Ag2InBS4 [I-4, tetragonal]
functional: PBEsol+D3
orientationally averaged effective hole mass (harmonic average): 0.724 mₑ

Ba2AgAsO6 [I4/m, tetragonal]
functional: r2SCAN
remark: doubtful
orientationally averaged effective hole mass (harmonic average): 2.831 mₑ

MgZrIrIn [F-43m]
functional: EV93
orientationally averaged effective hole mass (harmonic average): 0.579 mₑ

Ga4SnSb2Se [I-42m, tetragonal]
functional: mBJ
orientationally averaged effective hole mass (harmonic average): 0.122 mₑ

Tl2SBr5Cl [I4mm]
functional: PBEsol
remark: doubtful
orientationally averaged effective hole mass (harmonic average): 0.940 mₑ

Na2ThAs2 [P-3m1, trigonal]
functional: r2SCAN
remark: doubtful
orientationally averaged effective hole mass (harmonic average): 0.999 mₑ

Cs6Au4BrCl [I4/mmm]
functional: r2SCAN+D3(BJ)
orientationally averaged effective hole mass (harmonic average): 0.403 mₑ
highest Γ-point phonon frequency of the simulation cell: 109.6 1/cm

La3YTeSe3At4 [Cm, monoclinic]
functional: r2SCAN+D3(BJ)
orientationally averaged effective hole mass (harmonic average): 0.659 mₑ
highest Γ-point phonon frequency of the simulation cell: 180.2 1/cm
La4TeSe3At4–Y4TeSe3At4 mixing energy (Cm endmembers as reference): 12.35 meV per atom

WMo2SSe5 [Cm, monoclinic]
functional: r2SCAN+rVV10
orientationally averaged effective hole mass (harmonic average): 0.860 mₑ

SrMgTe2 [R-3m, rhombohedral]
functional: rMGGAC
orientationally averaged effective hole mass (harmonic average): 0.400 mₑ

Ag2AlBS4 [I-4, tetragonal]
functional: MVS
orientationally averaged effective hole mass (harmonic average): 0.944 mₑ

Ga4As2PSb [I-4, tetragonal]
functional: PBEsol
orientationally averaged effective hole mass (harmonic average): 0.080 mₑ
G_H: 41.47 GPa
Young's modulus E in the Hill approximation: 103.2 GPa
highest Γ-point phonon frequency of the simulation cell: 334.1 1/cm
Ga4P3Sb–Ga4As3Sb mixing energy (I-42m endmembers as reference): 4.355 meV per atom
ν (Hill average): 0.244

HfSn4S6Se4 [P3m1, trigonal]
functional: rev-vdW-DF2
remark: doubtful: the gap is so narrow that the bands may be inverted
orientationally averaged effective hole mass (harmonic average): 0.256 mₑ

Ag2CaCl4 [C2/m]
functional: r2SCAN+D3(BJ)
remark: doubtful
orientationally averaged effective hole mass (harmonic average): 1.340 mₑ

ZrIrSb [F-43m]
functional: r2SCAN
orientationally averaged effective hole mass (harmonic average): 0.339 mₑ

BeZn3Cd2S4Se2 [P1, triclinic]
functional: r2SCAN
orientationally averaged effective hole mass (harmonic average): 0.429 mₑ
highest Γ-point phonon frequency of the simulation cell: 499.6 1/cm
Be2CdS2Se–Zn2CdS2Se mixing energy (Cmc21 endmembers as reference): 5.094 meV per atom

Li3NbSeTe3 [R3m, rhombohedral]
functional: WC
orientationally averaged effective hole mass (harmonic average): 0.347 mₑ

LuNbO4 [Cmcm]
functional: MVS
remark: doubtful
orientationally averaged effective hole mass (harmonic average): 2.168 mₑ

In3Ga2AlP2As4 [P1, triclinic]
functional: LDA
orientationally averaged effective hole mass (harmonic average): 0.128 mₑ
Ga5AlP2As4–In5AlP2As4 mixing energy (R3 endmembers as reference): 7.737 meV per atom

Mg2Zn2Se3Te [Pm, monoclinic]
functional: LDA
orientationally averaged effective hole mass (harmonic average): 0.273 mₑ

Ba2La4SO7 [R3m]
functional: r2SCAN
remark: doubtful
orientationally averaged effective hole mass (harmonic average): 2.497 mₑ

Ba2AuP [Fm-3m]
functional: r2SCAN+SOC
orientationally averaged effective hole mass (harmonic average): 0.254 mₑ

BeZnI4 [I222]
functional: r2SCAN+D3(BJ)
orientationally averaged effective hole mass (harmonic average): 0.747 mₑ

Ra2CdSeO6 [Fm-3m]
functional: MGGAC
remark: doubtful
orientationally averaged effective hole mass (harmonic average): 1.980 mₑ